Computed values

Within r2SCAN meta-GGA, an O atom (bonded to 3 In; 3.51 Å from the defect) at an O vacancy with one H 4.4 Å away (charge +1; as H on metal; the missing O was bonded to 1 In and 2 Ga; the metals nearest to the vacant site are Ga at 2.1 Å, Ga at 2.5 Å, In at 2.7 Å, In at 3.1 Å and Ga at 3.2 Å) in non-crystalline In-Ga oxide of metal composition In:Ga = 2:1 (remark: not checked against measurements; a learned potential made the glass; without the cell's charged background, about 0.2 eV higher per unit of positive charge; with the core hole its sign may differ) is found to have an O 1s BE shift (initial state only) vs. mean O BE of the defect-free film of -0.30 eV and a ΔE_B(O 1s, initial state) with respect to the same site in the defect-free cell of 0.26 eV.